Computed values

Within HSE06-D3(BJ)//r2SCAN+rVV10, a neutral Te atom on P's site in H-covered 2×2 InP(001) surface (one hydrogen atom per dimer, 1.39 nm² surface cell) (remark: r2SCAN+rVV10 missed its lab check; the dopant has lost some of that site's bonds) is found to have a segregation energy from the ninth atomic layer to the top atomic layer (a threefold site next to one anion) (negative if favourable) of -1.06 eV.